r2SCAN+rVV10 gives the band of the umbrella of CH3 bonded to O (3 modes per cell) at the reacting site before the step O-Hf(OMe)3* + H2S → O-Hf(OMe)2(SH)* + MeOH (earlier: Hf(OMe)4 monomer binds at O-H and loses OMe as MeOH) on OH-terminated α-cristobalite SiO2(101) with 4.9 single Si-OH groups per nm² (computational cell 1.6 nm² in area) (remark: such values missed their lab check in r2SCAN+rVV10) an intensity-weighted centroid of the harmonic frequencies of 1469 cm^-1 and a harmonic frequency with H replaced by D of 1097 cm^-1.